First-principles data

GGA-PBEsol run on TaNb2Ru5 (No. 55) finished: energy of formation = -0.26 eV per atom
r²SCAN run on MgAg2SiS4(100) (No. 121), 11.0 Å thick finished: calculated band gap = 2.01 eV
GGA-PBEsol run on SrLa2SnO6(001) (No. 14), 12.0 Å thick finished: calculated band gap = 1.87 eV
MS-PBEl run on MgTiAu4 (Cmmm), (010) surface, 8.6 Å film finished: work function = 4.91 eV
SG4 run on NbVMo3 (No. 63) finished: density of states within about 0.2 eV of the Fermi level = 0.563 states/eV per atom
HSE run on ZnSeF (C2) finished: calculated smallest direct gap = 2.982 eV
r²SCAN+SOC run on BaLaAu4(100) (No. 119), 8.4 Å thick finished: work function = 3.08 eV
TM run on LaAuZn2Ge (I4mm), (100) surface, 4.2 Å film finished: work function = 3.97 eV
HISS run on Na5InS4 (No. 11) finished: calculated smallest direct gap = 3.573 eV
r²SCAN+D3(BJ) run on Ba2Zn2O2SeTe (No. 156), I(Se) center, 1 out of 4 (remark: doubtful: the moment doesn't fit the electron count, so bands are partly filled on this k-mesh) finished: calculated widest gap near the Fermi level = 0.628 eV, calculated gap between filled and empty levels = 0.000 eV
r²SCAN+SOC run on AuAsTe4(010) (No. 12), 4.2 Å thick (remark: doubtful: it includes the strain energy of another functional's geometry) finished: surface energy = 0.23 J/m²
GGA-PBEsol run on In6P3AsSb2 (No. 6), Si(P) center (site 2 of 3), 1 out of 6 (remark: doubtful: it includes the strain energy of another functional's geometry) finished: substitution energy = 1.19 eV
r²SCAN+SOC run on Rh3GeBi2 (No. 8), Pb(Bi) center, 1 out of 12 finished: density of states within about 0.4 eV of the Fermi level = 0.505 states/eV per atom
r²SCAN run on Ti5Sn3 (No. 193), As(Sn) center, 16.7% As-doped finished: density of states within about 0.4 eV of the Fermi level = 0.814 states/eV per atom
GGA-PBEsol run on HfZr3Re8 (P3m1) finished: volume = 17.0 Å³ per atom
r²SCAN run on Sr2CN2F2(10-11) (No. 164), 9.6 Å thick finished: ionization potential = 4.81 eV